{"formula": "K2NaNbSe4", "sg": "I-42m", "xc": "PBEsol", "cell volume per atom [A^3/atom]": 29}
{"formula": "IrRh4Al5", "sg": "P4/mmm", "case": "neutral Al-on-Ir antisite, 40-atom cell", "xc": "r2SCAN", "electronic density of states near the Fermi level (within about 0.4 eV) [states/eV per atom]": 0.321}
{"formula": "(110)-oriented F6 Pd1 Tl2 surface", "sg": "Fm3̄m", "case": "6.0 Å thick layer", "xc": "HSE06", "surface energy [J/m^2]": 0.1}
{"formula": "shcherbinaite (V₂O₅)", "xc": "PBEsol+DMFT", "long-time d-shell moment in the paramagnet (maximum over sites) [μ_B]": 0.035, "max. d-shell μ_inst [μ_B]": 1.462}
{"formula": "cubic PdSe₂", "case": "calcium on the palladium site, 1 out of 16", "xc": "r2SCAN+SOC", "remark": "doubtful: it includes the strain energy of another functional's geometry", "energy of substitution [eV]": -2.7}
{"formula": "(110)-oriented half-Heusler ZrNiGe surface", "sg": "F4̄3m", "case": "8.2 Å thick layer", "xc": "r2SCAN", "surface energy [J/m^2]": 2.3}
{"formula": "Ag1 As5 Ba8", "sg": "I4̄", "case": "germanium on the arsenic site (site 1 of 2), with 5% germanium", "xc": "HSE06", "remark": "doubtful: differences from other cells or methods may come from unequal k-meshes, smearings or other settings", "maximum local spin moment [μ_B]": 0.267}
{"formula": "Ca2PbSnO6", "sg": "P21/c", "case": "(010) surface, 11.6 Å film", "xc": "r2SCAN", "ionisation energy [eV]": 6.4}
{"formula": "Nb3 S1", "sg": "C2", "case": "tantalum on the niobium site (4-fold site), 1 out of 24", "xc": "vdW-DF-C09", "electronic density of states near the Fermi level (within about 0.4 eV) [states/eV per atom]": 0.645}
{"formula": "Ge5 Se12 Sn1", "sg": "C2", "xc": "PBEsol", "mean separation ⟨d⟩ between germanium and its 4 closest neighbors [Å]": 2.377, "mean separation ⟨d⟩ between tin and its 4 closest neighbors [Å]": 2.562}
{"formula": "ScTiIrNi", "sg": "F-43m", "case": "(110) surface, 8.8 Å film", "xc": "r2SCAN", "electron work function [eV]": 3.9}
{"formula": "(100)-oriented Co3 Fe1 surface", "sg": "I4/mmm", "case": "3.5 Å thick layer", "xc": "LDA", "calculated energy band gap [eV]": 0.0}
{"formula": "Ca2PbBr6", "sg": "C2/m", "case": "sheet, 2 layers", "xc": "rVV10", "EA [eV]": 3.7}
{"formula": "ScZr4In", "sg": "C2/m", "xc": "r2SCAN+D3(BJ)", "electronic density of states near the Fermi level (within about 0.4 eV) [states/eV per atom]": 1.048}
{"formula": "(110)-oriented Al4 Ga1 Y5 surface", "sg": "P4/mmm", "case": "10.1 Å thick layer", "xc": "r2SCAN", "⟨d_NN⟩ [Å]": 3.088, "distance between the top and bottom atomic planes of the slab [Å]": 8.151, "minimum nearest-neighbour distance [Å]": 3.049}
{"formula": "InAl3B2P6", "sg": "P1", "case": "Ge substituting for In, 1 in 4", "xc": "SCAN+rVV10", "remark": "doubtful: it includes the strain energy of another functional's geometry", "energy of substitution [eV]": 0.7}
{"formula": "C1 Ga3 N3 Si1", "sg": "Pm", "xc": "r2SCAN", "formation energy per atom [eV atom⁻¹]": -0.6}
{"formula": "La2Pt3IrSn4", "sg": "C222", "case": "neutral Sn vacancy (site 1 of 3), 30-atom cell, from the pure elements", "xc": "MACE-MPA-0 (machine-learned potential)", "formation energy E_f [eV]": 1.9}
{"formula": "(110)-oriented Mo1 Nb2 W1 surface", "sg": "Fm3̄m", "case": "6.8 Å thick layer", "xc": "SevenNet-0 (machine-learned potential)", "surface energy [J/m^2]": 2.9}
{"formula": "MnFe5Pd2", "sg": "Cmmm", "case": "Cd substituting for Pd, 1 in 8", "xc": "r2SCAN", "electronic density of states near the Fermi level (within about 0.4 eV) [states/eV per atom]": 0.658, "spin polarization near the Fermi level [%]": -56.66, "total magnetization of the cell [μ_B]": 75.74, "maximum local spin moment [μ_B]": 3.864}
{"formula": "Ni3Si", "sg": "Pm-3m", "case": "Al substituting for Ni, 1 in 24", "xc": "optB86b-vdW", "remark": "doubtful: it includes the strain energy of another functional's geometry", "energy of substitution [eV]": -0.2}
{"formula": "Sc1 Sn2 Zr3", "sg": "P4̄m2", "case": "neutral zirconium vacancy (8-fold site), 24-atom supercell", "xc": "r2SCAN", "average outward movement of the atoms coordinating the defect site [Å]": -0.135, "maximum host-atom displacement [Å]": 0.333}
{"formula": "Ge2 Ir1 Pt1", "sg": "P2₁/m", "case": "neutral germanium vacancy (6-fold site), vs. pure elements, 32 atoms/cell", "xc": "PET-OMAD-S (machine-learned potential)", "formation energy E_f [eV]": 2.6}
{"formula": "(001)-oriented Hf1 Ni4 P2 surface", "sg": "P4₂/mnm", "case": "7.1 Å thick layer", "xc": "r2SCAN", "⟨d_NN⟩ [Å]": 2.271, "distance between the top and bottom atomic planes of the slab [Å]": 5.479, "minimum nearest-neighbour distance [Å]": 2.178}
{"formula": "Al4 Sc3 Y1", "sg": "Im3̄m", "xc": "SevenNet-0 (machine-learned potential)", "bulk modulus K [GPa]": 77}
{"formula": "As1 O1 P1 Th2", "sg": "P2/m", "xc": "PBEsol", "bulk modulus K [GPa]": 94}
{"formula": "La3Al2Ga2", "sg": "Immm", "xc": "r2SCAN", "cell volume per atom [A^3/atom]": 27}
{"formula": "Ce1 Sb1 Sc1", "sg": "I4/mmm", "xc": "r2SCAN", "net spin moment [μB/atom]": 0.9}
{"formula": "SrCa5Se6", "sg": "C2/m", "case": "(010) surface, 18.9 Å film", "xc": "r2SCAN", "surface energy [J/m^2]": 0.9}
{"formula": "(010)-oriented F6 In2 Zr1 surface", "sg": "C2/m", "case": "3.9 Å thick layer", "xc": "HSE12s", "calculated E_g (direct) [eV]": 4.731}
{"formula": "Ag1 F8 La2", "sg": "C2/m", "xc": "MS1", "electronic density of states near the Fermi level (within about 0.4 eV) [states/eV per atom]": 0.248}
{"formula": "Ru2InPb3", "sg": "Fmmm", "xc": "PBEsol", "remark": "doubtful: the cell and its end members may not have kept one structure", "alloy formation enthalpy from the P4/mmm parent compounds RuIn₂ and RuPb₂ [meV per atom]": 15.11}